Calculated properties

C2H3HgClN (P21/m)
functional: optB86b-vdW
N(E) within ~0.4 eV of EF: 0.100 states/eV per atom

SrAg3AlGa (P63/mmc)
functional: DFT-PBEsol
remark: doubtful
N(E) within ~0.4 eV of EF: 0.431 states/eV per atom

Pd9Cd2In (P-3m1)
functional: optPBE-vdW
N(E) within ~0.4 eV of EF: 0.897 states/eV per atom
mixing energy relative to Pd3In and Pd3Cd in the Pm-3m structure: 0.921 meV per atom

ZrTiPSe2 (P2/m)
functional: DFT (LDA)
N(E) within ~0.4 eV of EF: 0.406 states/eV per atom

NbS (P-6m2)
functional: HSE12s
N(E) within ~0.4 eV of EF: 0.532 states/eV per atom

In2TeN (P4/mmm)
functional: WC
N(E) within ~0.4 eV of EF: 0.297 states/eV per atom

Fe2AuC (C2/m)
functional: DFT-PBEsol
N(E) within ~0.4 eV of EF: 0.720 states/eV per atom
spin polarization near the Fermi level: -59.92 %
maximum atom-resolved spin moment: 1.616 μ_B

YWO4 (C2/c)
functional: DFT-PBEsol
N(E) within ~0.4 eV of EF: 0.458 states/eV per atom

TiNb3Al4 (Pm)
functional: rSCAN
N(E) within ~0.4 eV of EF: 0.584 states/eV per atom

Ti3Sn2S5Se5 (P3m1), at 4 gigapascals
functional: r²SCAN+SOC
N(E) within ~0.4 eV of EF: 0.231 states/eV per atom

Mn2ReFeB4 (Pm)
functional: DFT-HSE06
N(E) within ~0.4 eV of EF: 0.183 states/eV per atom
spin polarization near the Fermi level: -26.17 %
maximum atom-resolved spin moment: 3.376 μ_B
mixing energy relative to Mn3FeB4 and Re3FeB4 in the Pm structure: -80.73 meV per atom

TiIr3O8 (R-3)
functional: DFT (LDA)
N(E) within ~0.4 eV of EF: 0.439 states/eV per atom